the aqueous oxidation of the Ge-Ge bond of Ge(GeH3)(SiH3)(OH)-GeH3 (a cluster model of SiGe) by peracetic acid, 3 further explicit waters, etchant at 1 mol/L, one-step oxidation | ωB97M-V/C-PCM//B3LYP-D4 (remark: this method missed its lab check) | Gibbs energy of the transition state relative to the separated reactants (2 Ge-O bonds form, Ge-Ge breaks, O-O breaks and H transfer, 25 °C) 126.6 kJ mol⁻¹
SiH₂I₂ + (CH₃)₃CNH₂ → SiHI₂NHC(CH₃)₃ + H₂ (gas-phase protonolysis) | CCSD(T)//ωB97X-D3(BJ) | enthalpy change from reactants to products at 298 K -63.1 kJ mol⁻¹
zinc blende Ge₀.₅Si₀.₅, S dopant on a Ge site, ordered model, charge q = 0 | PBEsol (partly with r2SCAN force constants) + T-matrix and Boltzmann transport (remark: the same calculation in r2SCAN missed its lab check; rough, as its electronic state depends on the k-points; the real, disordered material conducts heat much less well; the force constants are rough) | k_L (300 K, defect conc. 1e17 cm⁻³) 106 W/(m·K) | κ_L at 300 K with 1 × 10¹⁸ defects/cm³ 92.2 W/(m·K) | κ_L at 300 K with 1 × 10¹⁹ defects/cm³ 61.6 W/(m·K) | κ_latt(300 K) at a defect concentration of 1×10²⁰ cm⁻³ 26.9 W/(m·K)
bare (0001) β-Si₃N₄, C atom (in C2H7Si; bonded to 3 H and Si; one of 2 alike) of reacted SiHMe3 (split into C2H7Si (on N and Si) and CH3 (on Si)), coverage = 0.67/nm2 | HSE06 ΔSCF on r2SCAN+rVV10 geometries (remark: its lab check passed, but had no case like this; the surface is metastable, as it has a lower form; other products may be lower) | BE(C 1s) relative to E_vac of the surface prior to adsorption (single-line experimental calibration) 289.94 eV
wurtzite GaN, complex formed by a Ca dopant on a Ga site and an Al dopant on a Ga site, charge +1, spin 1, about C1 symmetry, nucleus: N with 3 Ga at 1.96 to 1.98 Å and 1 Ca at 2.27 Å, with the most spin | HSE | site-projected net spin of p character (PAW sphere) 0.495 electrons
ZrSi₂ (space group Cmcm), Sb dopant on a Si site, lowest-energy inequivalent site | r²SCAN | QTAIM atomic charge q(Sb) -0.55 e | local magnetic moment on Sb 0 μ_B | Ω_rel 10.0 Å³ | closest Sb-Si contact 2.74 Å | closest Sb-Zr contact 2.88 Å
amorphous In-Zn mixed oxide with a molar In-to-Zn ratio of 2:1, O atom (bonded to 3 In at 2.04 to 2.15 Å), defect-free quenched configuration #6 | r2SCAN with semicore states (remark: such values missed their lab check; a learned potential made the glass) | C_Q(¹⁷O) 5.99 MHz
gaseous P(OEt)3, name: triethoxyphosphine | binary-encounter-Bethe (BEB) theory on Hartree-Fock orbitals with an ωB97M-V threshold (remark: this method missed its lab check) | maximum total electron ionization cross section σ_max 22.7 Å²
hydroxylated α-Al2O3(0001), with 15.3 bridging OH per nm², reaction O-H* + B(NMe2)3 → O-B(NMe2)2* + HNMe2 (first ligand exchange), 1.37 nm² cell | r2SCAN+rVV10 | length of the newly formed B–O bond in the product 1.37 Å
formation of the H₂O⁺/MoO₂Cl₂⁻ ion pair in electron collisions with free MoO₂Cl₂(OH₂) molecules | CCSD(T)//ωB97X-D3(BJ) (remark: not checked against measurements; some of this molecule's thresholds have a large triples correction) | thermochemical threshold at 0 K 10.34 eV
uncovered (111) face of copper, C atom (bonded to O and 3 C) of intact adsorbed tBuOH, coverage = 1.14/nm2 | PBEsol ΔSCF on r2SCAN+rVV10 geometries (remark: its lab check passed, but had no case like this; the hole is probably overscreened in this small cell) | E_B(C 1s) (E_F = 0, calibrated to one experimental line) 286.89 eV
inward diffusion of Si at the Al-terminated gamma-TiAl(110) surface, indices of the four-atom cell, 1.5 Si atoms/nm², from its most stable site on the surface to that up to 2.15 Å deep | BEEF-vdW on rescaled rev-vdW-DF2 geometries (remark: not checked against measurements; metastable, as a structure with a displaced host atom lies lower; a whole plane shifted sideways, so it may depend on the slab's size; a lower route may have been missed; the saddle leads to a state with a displaced host atom) | overall ΔE‡ (no ZPE correction) 1.95 eV
the transition state of the gas-phase protolysis B(CH3)3 + CH3SH → B(CH3)2(SCH3) + CH4, singlet path | ωB97X-D3(BJ) | breaking boron–carbon bond distance 1.77 Å | B-C Mayer bond order (breaking bond) 0.79 | breaking hydrogen–sulfur bond distance 1.61 Å | H-S Mayer bond order (breaking bond) 0.46 | length of the developing boron–sulfur bond 2.06 Å | forming-bond B-S Mayer BO 0.73
gaseous Mg(OMe), name: methoxomagnesium | binary-encounter-Bethe (BEB) theory on Hartree-Fock orbitals with an ωB97M-V threshold (remark: this method missed its lab check) | maximum total electron ionization cross section σ_max 7.70 Å²
tellurobismuthite (Bi₂Te₃), Au interstitial | r2SCAN+rVV10 | d_min(Au–Te), q = +1 2.61 Å | d_min(Au–Bi), q = -1 2.68 Å
Ru (space group Fm-3m), shear plane (111), shear direction [1-10], remaining stresses zero | r²SCAN | shear modulus G at small strain 153 GPa
the reactant complex of the gas-phase protolysis Ni(dmap)2 + CH3OH → Ni(CH3O)(dmap) + Hdmap, singlet; Hdmap: 1-dimethylamino-2-propanol, dmap: 1-dimethylamino-2-propoxide | ωB97X-D3(BJ) | entropy minus the summed entropies of the isolated reactants, all at 1 bar and 298 K -155.5 J/(mol K) | Hirshfeld fragment charge (first reactant) 0.10 e
V_O–2H complex near the o-Hf₀.₅Zr₀.₅O₂(100)/a-SiO₂ interface, 1.9 Å into the a-SiO₂ from interface 1 | r²SCAN (remark: one site in one model; a metastable level in HSE06; the passivant doesn't stay bonded at the defect; the same calculation in HSE06 missed its lab check) | thermodynamic transition level (+1/0) with respect to the valence band maximum of orthorhombic Hf₀.₅Zr₀.₅O₂ 0.92 eV | thermodynamic transition level (-1/-2) with respect to the valence band maximum of orthorhombic Hf₀.₅Zr₀.₅O₂ 3.21 eV
shorted FeCAP made of (001)-oriented Pca21 ZrO₂ and (111)-oriented, titanium-terminated TiN electrodes, 8 cation planes thick, rock-salt TiN strained to fit the film, abrupt single-domain model, polarization counted from cubic fluorite, with 1/2 O removed and 1/2 N added for each outermost cation at its top interface, polarized away from the top interface | PBEsol on r2SCAN+rVV10 geometries (remark: the same calculation in HSE06 missed its lab check; a band edge is near the Fermi level in r2SCAN+rVV10, so carriers may spill into the film; electrons in the film probably pin an interface's barrier) | electron SBH at the interface on the tail side of the polarization vector 0.82 eV | electron injection barrier at the electrode to which the polarization points 0.23 eV | p-type Schottky barrier with polarisation pointing away from the interface 3.04 eV | hole SBH at the interface on the head side of the polarization vector 3.63 eV
the reaction Ta(CH3)3(NH2)Cl2* + H* → Ta(CH3)2(NH2)Cl2* + CH4* on N-terminated ε-TaN(10-11) | optB88-vdW//rev-vdW-DF2 (remark: this method puts whole depositions too far uphill; a bond is so stretched that an adsorbate may be little more than its pieces; a pose with a barely broken bond is lower) | reaction energy for separately adsorbed reactants and products -1.21 eV
N on O's site near the interface of amorphous SiO2 on amorphous InGaZnO4, 0.8 Å into the amorphous InGaZnO4 from interface 1, at a site bonded to 1 Ga + 1 In + 1 Si | TASK (remark: one site in one model; a metastable level in HSE06; includes a wider rearrangement of the stack; not converged with the cell's size; an unsure charge correction; the same calculation in HSE06 missed its lab check) | (+5/0) charge transition level above the VBM of amorphous InGaZnO₄ 1.26 eV
gaseous BaBr, name: barium monobromide | binary-encounter-Bethe (BEB) theory on G0W0 levels//ωB97X-D3(BJ) (remark: not checked against measurements; too low, as an outer core shell is left out) | peak position of the electron-impact ionization cross section 38 eV
N at the Σ5 symmetric tilt GB in bcc W with boundary plane (210) and tilt axis [001], solute coverage of 1.11 nm⁻² | r²SCAN (remark: this method missed its lab check) | lowest segregation energy E_seg,min with respect to the most stable solute site in bulk W (negative if bound) -2.95 eV
amorphous Ga-Zn oxide (Ga:Zn = 5:1), Zn atom (bonded to 4 O; 3.51 Å from the defect) at interstitial H (charge -1; as H on metal; nearest metals Ga at 1.6 Å, Ga at 2.3 Å, Ga at 2.6 Å, Ga at 3.0 Å and Ga at 3.2 Å) | LAK on r2SCAN geometries (remark: such values missed their lab check; a learned potential made the glass; usually not the lowest form at this charge) | ⁶⁷Zn NQCC (C_Q) -5.4 MHz
Li+Hf co-substituted rocksalt AlN (cation-site fractions: 2.08% Li, 4.17% Hf), zero stress, one Al₄₅Hf₂LiN₄₈ special quasirandom structure (SQS) | r2SCAN+rVV10 | ECN of Al 5.9 | mean interatomic distance from Al to its bonded neighbors 2.024 Å | ECN of Li 6.0 | mean interatomic distance from Li to its bonded neighbors 2.123 Å | ECN of Hf 5.9 | mean interatomic distance from Hf to its bonded neighbors 2.114 Å
the reaction CF3CO* → CCF3* + O* on Ir(100) | harmonic transition-state theory on optB88-vdW//rev-vdW-DF2 (remark: the same calculation in rev-vdW-DF2 missed its lab check on barriers) | log10 k_f(200 °C) in s⁻¹ 7.0 | log10 k_f(300 °C) in s⁻¹ 8.1 | log10 k_f(400 °C) in s⁻¹ 8.8 | log10 of the backward rate constant in site⁻¹ s⁻¹ at 300 °C and unit coverages 5.4
the reaction CH3N(C)CHCO* → CH3N(C)CH* + CO* on Co(0001) | rev-vdW-DF2 | C–C distance at the transition state (breaking bond) 1.63 Å | TS imaginary mode frequency with a frozen slab (absolute value) 229 1/cm | net Bader charge of the adsorbate at the transition state -0.85 e | ZPE correction to E_a,fwd -0.07 eV
tetragonal (P42/nmc) Hf0.5Zr0.5O2 with Mg on 6.25% of the cation sites and compensating vacancies on 3.12% of the O sites, clamped to the polar phase's (001) plane at -2% biaxial strain, in its own lowest orientation, one quasi-random Hf15Zr15Mg2O62 cell | GGA-PBEsol (remark: the same calculation in r2SCAN+rVV10 missed its lab check) | energy relative to the polar o-phase (Pca2_1) film -9.8 meV per formula unit
the gas-phase protolysis Ni(CH2CHCH2)Cp + PH3 → Ni(CH2CHCH2)(PH2) + CpH | PBE0-D3(BJ)//ωB97X-D3(BJ) (remark: the same calculation in ωB97M-V missed its lab check on transition metals' reaction enthalpies) | enthalpy change from reactants to products at 298 K 125.4 kJ mol⁻¹
Cu₂Al₃ (space group P-3m1), isolated 0.82 nm thick (11-20) slab, thickness of 4 atomic planes | RPBE on rescaled r2SCAN geometries (remark: not checked against measurements) | energy per atom relative to the bulk crystal at 0 K 0.192 eV/atom | (E − E_bulk)/A at 0 K (A the nominal surface area) 0.83 J m-2
OH adsorbed on α-cristobalite SiO₂(101) with 4.9 OCH₃ per nm², molecularly adsorbed at 0.61 per nm² | r2SCAN+rVV10 in VASP (remark: not checked against measurements; at best metastable, as a reacted form is lower in r2SCAN+rVV10) | adsorption energy, defined as E(adsorbate/surface) − E(surface) − E(free adsorbate) -0.31 eV
amorphous phase of In-Ga-Zn-O with 10:1:1 cation stoichiometry, O atom (neighbours In at 2.01 Å (which has 5 O), In at 2.08 Å (6 O); 3.85 Å from the defect) at an O vacancy (charge +2; the missing O was bonded to 2 In and 1 Ga; nearest metals Ga at 1.3 Å, In at 2.4 Å, In at 2.5 Å, Zn at 2.9 Å and In at 3.3 Å) | r²SCAN (remark: not checked against measurements; a learned potential made the glass; includes a lasting rearrangement of the glass; without the cell's charged background, about 0.2 eV higher per unit of positive charge; with the core hole its sign may differ) | O 1s binding energy shift in the initial-state approximation, relative to the O mean in the pristine film -0.86 eV | O 1s binding energy shift in the initial-state approximation, relative to the same atom without the defect -0.74 eV